Computed values

We ran RPBE on r²SCAN+rVV10 geometries on one indium atom on an unsupported, defect-free monolayer of 1H-WSe2 (remark: not checked against measurements) and found that its trans-sheet penetration energy barrier measured from the deepest adsorption or binding site is 6.10 eV. We ran ωB97M-V//r²SCAN+rVV10 on the reaction Ga(OCH3)* + F* + CH3OH(g) → Ga(OCH3)2* + HF(g) at a top Ga atom (originally bonded to 3 N and 3 F) on GaN(0001), with three F for every four top Ga atoms (1.40 nm² cell) (remark: not checked against measurements; the polar slab has an unscreened field) and found that its ligand uptake energy (negative = exothermic) is -0.19 eV. When the second transition state in the aqueous cleavage of the Ge-O bond of Ge(GeH3)(OH)2-OGeH3 (a cluster model of germanium's native oxide) by HF with H3O⁺ (3 further explicit waters, etchant at 1 mol/L, its parts already together, associative path; at this point: H transfer) is calculated with B3LYP-D4/C-PCM, the germanium–oxygen separation along the bond to the leaving group is 2.215 Å and the imaginary frequency magnitude is 465 1/cm. When the reactant complex of the gas-phase ligand exchange Rh(MeCp)(chd) + AlCl3 → Rh(chd)Cl + Al(MeCp)Cl2 (singlet; chd: 1,3-cyclohexadiene) is calculated with PBE0-D3(BJ)//ωB97X-D3(BJ) (remark: not checked against measurements), the relative enthalpy ΔH at 298 K (isolated reactants taken as zero) is -83.3 kJ mol⁻¹. We ran r²SCAN+rVV10 on the reaction PdBr* + Cl* → Pd vacancy + PdClBr(g) at a top Pd atom (originally bonded to 4 Cl) on α-PdCl2 (110) (1.55 nm² slab cell) (remark: not checked against measurements; another spin state is close in energy) and found that its etch product desorption energy is 5.24 eV. We ran r²SCAN+rVV10 with spin–orbit coupling on Hf atom occupying the N lattice site of a freestanding h-BN single layer (remark: the same atoms are lower as another defect; such values missed their lab check) and found that its (+/0) donor level above the valence band is 0.89 eV, its position of the +1/0 defect transition level relative to E_vac is -5.15 eV, its (0/-) acceptor level above the valence band is 3.46 eV and its position of the 0/-1 defect transition level relative to E_vac is -2.58 eV. We ran HSE06 ΔSCF on r²SCAN+rVV10 geometries on a C atom (in CH3In; bonded to 3 H and In) of reacted InMe3 (split into CH3In (on Si) and 2 × CH3 (on Si)) on bare 2×2 adatom–rest-atom reconstructed (111) face of Si (surface coverage 0.65 nm⁻²) (remark: not checked against measurements; the real surface's full reconstruction is left out; other products may be lower) and found that its C 1s core-electron binding energy shift (ΔCEBE) from C attached to 3 H and one In in gaseous Me3In is -1.28 eV. When an In atom (bonded to 6 O at 2.11 to 2.28 Å) in amorphous In-Ga-O with In:Ga = 2:1 (pristine, quenched model 5) is calculated with LAK on r²SCAN geometries (remark: such values missed their lab check, which had only other elements; a learned potential made the glass), the C_Q (e²qQ/h) of ¹¹⁵In is 169 MHz. We ran r²SCAN on an In atom (bonded to 5 O; to 6 O without the defect; 2.20 Å from the defect) at an O vacancy (charge +2; the missing O was bonded to 3 In; nearest metals In at 2.1 Å, In at 2.2 Å, In at 2.4 Å, In at 2.8 Å and In at 3.3 Å) in amorphous form of In2O3 (remark: not checked against measurements; a learned potential made the glass; without the cell's charged background, about 0.2 eV higher per unit of positive charge; with the core hole its sign may differ) and found that its initial-state indium 1s core-electron binding energy minus its mean value in the film without defects is -0.09 eV and its In 1s binding energy shift without final-state effects, relative to the same atom in the absence of the defect is 0.48 eV. We ran HSE06 on the Al–H complex (Al_Y–H_i) in cubic yttrium(III) oxide (Ia-3, No. 206) (charge +2, spin 1/2, on the Y site with 6 O at a mean 2.28 Å, about C1 symmetry, nucleus: Y with 6 O at 2.19 to 2.41 Å, 2.32 Å from the atom with the most spin) (remark: the isotropic part lacks core polarization) and found that its yttrium-89 principal hyperfine coupling closest to zero is 5.00 MHz, its ⁸⁹Y principal hyperfine coupling constant (intermediate in magnitude) is 5.42 MHz and its yttrium-89 principal hyperfine coupling of greatest magnitude is 5.87 MHz. When the etch step (*Ge)Ge(OH)3 + H2O(g) + NH3(g) → *GeH + Ge(OH)4(g) + NH3(g) (H2O breaking the last Ge-Ge back bond, with NH3 as the proton's relay; once the site has reacted with 2 H2O) on germanium (100) surface in the 2×1 reconstruction with one hydrogen atom at each end of every dimer (A_cell = 1.28 nm²) is calculated with HSE06-D3(BJ)//r²SCAN+rVV10 (remark: its k-points omit Γ, so the gap may be too wide), the calculated thin-slab bandgap (before the etch step, surface states included) is 1.86 eV, the slab valence band maximum (VBM) including surface states, relative to vacuum, before reaction is -5.09 eV and the energy of the lowest unoccupied state of the initial slab, referenced to vacuum is -3.23 eV. We ran r²SCAN+rVV10 on the reaction Ge-Se + HCl → Ge-Cl + H-Se of one molecule with one Ge-Se bond in amorphous GeSe network (at the TS for cleavage of one typical Ge–Se bond (length 2.4 Å, Ge–Se–Ge angle 98°, Ge center bound to 4 Se, departing Se to 2 Ge)) (remark: a learned potential made the glass; the highest of 2 saddles; a higher saddle may lie on the way) and found that its separation between the Ge under attack and the departing Se is 2.58 Å, its Ge–Cl distance (attacked atom to the molecule's Cl) is 2.75 Å, its separation of the migrating hydrogen from the molecule-derived chlorine is 2.64 Å and its r(leaving Se···transferred H) is 1.49 Å. We ran LAK with a full core hole on r²SCAN geometries on an O atom (neighbours Ga at 1.90 Å (which has 4 O), Zn at 1.97 Å (4 O), Zn at 2.02 Å (4 O), Zn at 2.09 Å (4 O); 1.88 Å from the defect) at an O vacancy (charge +2; the missing O was bonded to 1 Ga and 2 Zn; nearest metals Zn at 1.8 Å, Ga at 2.4 Å, Zn at 2.5 Å, Zn at 2.7 Å and Ga at 2.8 Å) in amorphous oxide with a metal composition of In:Ga:Zn = 1:3:6 (remark: such values missed their lab check; a learned potential made the glass; includes a lasting rearrangement of the glass) and found that its O K-edge absorption onset shift relative to the same atom without the defect is 0.22 eV and its O K-edge NEXAFS centroid shift referenced to the same atom without the defect is -0.27 eV. We ran r²SCAN molecular dynamics on a struck Al lattice atom in aluminium arsenide (F-43m, No. 216) (E_PKA = 11.9 eV, one run, T = 0 K, 144 atoms, CN = 4 (As), initial velocity ≈3° off [110] and 38° off the PKA→bonded neighbor vector, impact parameter b = 0.2 Å to Al 4.0 Å ahead) and found that its time to peak potential energy is 140.0 fs, its distance of the primary knock-on atom (PKA) from its initial position when the potential energy is highest is 4.65 Å, its Al–Al distance of closest approach in the simulation cell is 2.42 Å, its minimum Al–As pair separation r_min attained in the simulation box is 1.86 Å and its As–As distance of closest approach in the simulation cell is 2.99 Å. We ran PBEsol ΔSCF on r²SCAN+rVV10 geometries on a Si atom (in C4H12NSi; bonded to 2 H and N, and to N of the surface) of the adsorbed product of the step SiH2(NHtBu)2 → SiH2(NHtBu)* + NHtBu* on pristine TiN (100) facet (surface coverage 0.86 nm⁻²) (remark: its lab check passed, but had no case like this; the program warned about the relaxation's electronic state; the product may have lower forms; the hole is probably overscreened in this small cell) and found that its binding energy of the Si 2p3/2 photoemission line (zero at the Fermi level, calibrated using one measured line) is 101.89 eV. When an O atom (bonded to 4 Zn; 2.66 Å from the defect) at interstitial H (charge -1; as H on metal; nearest metals Zn at 1.6 Å, Zn at 1.7 Å, Zn at 2.3 Å, Zn at 2.5 Å and Ga at 2.9 Å) in amorphous Ga-Zn-O with Ga:Zn = 1:2 is calculated with LAK on r²SCAN geometries (remark: such values missed their lab check; a learned potential made the glass; usually not the lowest form at this charge), the oxygen-17 quadrupolar coupling C_Q is 2.99 MHz. We ran HSE06 on the Ga–N complex (Ga_Mg–N_O) in magnesia (charge -1, spin 1/2, about C4v symmetry, nucleus: Mg with 6 O at 1.97 to 2.12 Å, 4.46 Å from the atom with the most spin) (remark: this charge is never the stable one; the isotropic part lacks core polarization) and found that its isotropic hyperfine constant a(²⁵Mg) is -9.63 MHz and its ²⁵Mg axial hyperfine parameter b (A∥ = a + 2b) is -0.42 MHz. When one He atom captured by the Ni monovacancy in nickel monoaluminide (Pm-3m, No. 221) (8 Al and 6 Ni around the helium atom) is calculated with r²SCAN, the lowest of the three local vibrational mode energies of He (host atoms fixed) is 62 meV, the intermediate ħω of the three localized He modes in a rigid host lattice is 62 meV and the highest of the three localised-mode energies of helium (frozen host) is 62 meV. When the ligand transfer F* + Si(CH3)3(OCH3) → OCH3* + SiF(CH3)3, which hands OCH3 to a top Zn atom (originally bonded to 4 F and 1 O) on fluorinated wz-ZnO(10-10), 11.9 F nm⁻² (1.34 nm² slab cell) is calculated with r²SCAN+rVV10 (remark: the surface is metastable, as it has a lower form), the interatomic O-Zn distance in the activated complex (bond made by the reaction) is 2.08 Å, the interatomic Si-F distance in the activated complex (bond made by the reaction) is 1.85 Å, the r(Si-O) at the TS, bond broken is 2.06 Å, the F-Zn distance at the transition state, a bond that the reaction breaks, shorter of two is 2.07 Å, the F–Zn distance at the saddle point, longer of two bonds broken by the reaction is 3.09 Å and the lower bound on the imaginary-mode wavenumber of the transition state is 117 1/cm. We ran r²SCAN+rVV10//rev-vdW-DF2 on the reaction C2H6* → 2 CH3* on Al/Cu-terminated θ-CuAl2(101) (remark: the same calculation in rev-vdW-DF2 missed its lab check) and found that its intrinsic activation energy of the surface step, from the adsorbed reactant is 2.29 eV and its transition-state energy relative to the gas-phase reactant is 2.08 eV. We ran r²SCAN+rVV10 on the band of the C-O stretch of CO bonded to Ru (mixed with the C-O stretch of CO bonded to W; one mode per cell) at the reacting site before the step W(CO)5* → W(CO)4* + CO* (earlier: W(CO)6 dissociates at its bond to CO) on clean Ru(0001) (1.0 nm² per periodic cell) (remark: such values missed their lab check in r2SCAN+rVV10) and found that its harm. freq. is 2013 1/cm. We ran binary-encounter-Bethe (BEB) theory on G0W0 levels//ωB97X-D3(BJ) on gaseous BMe2(SiMe3) (name: dimethyl(trimethylsilyl)borane) (remark: not checked against measurements) and found that its peak position of the electron-impact ionization cross section is 68 eV. We ran BEEF-vdW on rev-vdW-DF2 geometries on an ordered monolayer of the phosphonic acid C18H39O3P (R-PO(OH)2 → RPO3H* + H*, R = octadecyl, H* on a surface anion) on adsorbate-free AlN(10-10) (coverage 4.32 molecules nm⁻², 2 per surface cell) (remark: this kind of calculation missed its lab check; such changes were mostly too negative; protons moved, so the layer isn't quite the equation's product; the molecules pull a cation off the surface, and may etch it) and found that its surface-dipole contribution to the work function change on coating (vacuum-level step, no band bending) is -1.05 eV. When the Re–H complex (Re_Mo–H_i) in 2H-molybdenum(IV) sulfide (2H polytype, at the measured lattice, charge 0, atom: Re with 6 S at 2.33 to 2.87 Å, part of the defect) is calculated with r²SCAN, the ground-state Bader charge of Re is 0.82 e. We ran r²SCAN+rVV10 on magnesium and silicon co-doped Al0.75Sc0.25N, hexagonal BN-like polymorph with planarity enforced, 4.17% and 4.17% of cation sites respectively (zero external stress, random alloy modelled by one Al32Sc12Si2Mg2N48 SQS) and found that its mean Al charge state from Bader partitioning, positive for electron loss is 2.52 e, its mean Si charge state from Bader partitioning, positive for electron loss is 3.13 e, its mean Sc charge state from Bader partitioning, positive for electron loss is 1.88 e, its mean Mg charge state from Bader partitioning, positive for electron loss is 1.70 e and its mean N charge state from Bader partitioning, positive for electron loss is -2.35 e. We ran RPBE on r²SCAN geometries on vacancy-mediated migration of Na in ditantalum carbide (P-3m1, No. 164) (substituting for Ta, as a complex with a vacant Ta site) (remark: not checked against measurements; activation energies built on it missed their lab check) and found that its in-plane migration barrier, (001) plane is 3.99 eV, its Em (3D), upper bound is 6.55 eV and its maximum saddle-point energy of the dopant-moving jumps, with the lowest dopant–vacancy pair as zero is 2.50 eV. When a bilayer of H-MoSTe (S-Mo-Te from the bottom) in AbA AbA stacking (sites lettered from the bottom, anions in capitals) is calculated with LDA (remark: not checked against measurements; rough, as the gap is nearly or fully closed), the energy difference ΔE with respect to the AbA BcB stacking order is 94.05 meV per unit cell, the spacing of the atomic planes bounding the van der Waals gap is 3.819 Å and the potential step (top vacuum minus bottom vacuum) is 2585.5 mV. When the reaction ZrCpCl3* → ZrCl3* + (Cp)* on Si-terminated ZrSi2(021) (axes c < a < b) is calculated with harmonic transition-state theory on r²SCAN+rVV10//rev-vdW-DF2 (remark: the same calculation in rev-vdW-DF2 missed its lab check on barriers), the log10 of the forward rate coefficient in s⁻¹ at 200 °C is -3.6, the log10 of the forward rate coefficient in s⁻¹ at 300 °C is -0.6, the log10 of the forward rate coefficient in s⁻¹ at 400 °C is 1.5, the log10(k_rev/s⁻¹) at 300 °C, per site at unit coverages is -1.2 and the log10 of the reactive sticking coefficient at 300 °C is -5.9. When the reaction H2* → 2 H* on Si-terminated tetragonal WSi2(112) precovered with 9.6 Cl per nm² (1.24 nm² cell) is calculated with harmonic transition-state theory on RPBE//rev-vdW-DF2 (remark: a stray imaginary mode, so a lower structure may lie near; the surface itself rearranges; the layer rearranges into a lower form than its reference; the barrier may be far too high, as the path may not begin at the reactant's lowest pose; the saddle has no imaginary mode on a rigid slab; counts from the reactant's rearranged layer; the search may have missed a lower arrangement of the layer; may include a further rebuilding of the surface; DFT didn't follow the whole path), the log10 of the forward rate coefficient in s⁻¹ at 200 °C is -0.7, the log10 of the forward rate coefficient in s⁻¹ at 300 °C is 1.1 and the log10 of the forward rate coefficient in s⁻¹ at 400 °C is 2.3. We ran rev-vdW-DF2 on an ordered monolayer of the carboxylic acid C7H6O2 (R-COOH → RCOO* + ½ H2, R = phenyl) on unpassivated θ-TaN(0001), Ta-terminated (coverage 3.36 molecules nm⁻², 1 per surface cell) (remark: this kind of calculation missed its lab check; a carboxylate has bent over, and binds through its carbon too) and found that its d_SAM (top uncoated-surface atom to top adsorbate atom, excl. H) is 5.6 Å. We ran RPBE//rev-vdW-DF2 on the reaction Hf(CH3)2Cp2* → Hf(CH3)2(Cp)* + (Cp)* on Si-terminated HfSi(210) (axes b < c < a) (remark: DFT didn't follow the whole path) and found that its intrinsic activation energy of the surface step, from the adsorbed reactant is 1.63 eV and its transition-state energy relative to the gas-phase reactant is 1.67 eV. When centrosymmetric orthorhombic (Pbcn) HfO2 with Si dopants on 3.12% and Ce dopants on 3.12% of the metal sites (zero external stress, random alloy modelled by one Hf30SiCeO64 SQS) is calculated with LDA (remark: not checked against measurements), the energy referenced to the polar Pca21 structure is 98.2 meV per formula unit.